Within GGA-PBEsol, L21 TiNi2Sn (at 4 GPa) (remark: without LO-TO splitting) is found to have a maximum zone-center phonon frequency (no LO-TO splitting) of 227 cm-1.